Computed values

Within optB88-vdW, NbRu2In (space group I4/mmm) is found to have an electronic DOS in a window of about ±0.4 eV centered on the Fermi energy of 0.266 states/eV per atom.